First-principles data

- Na2U3F12 (P3): DFT-r2SCAN E_form -3.81 eV per atom
- Rh-Be compound Rh3Be4 (C2/m, monoclinic): DFT-r2SCAN E_form -0.64 eV per atom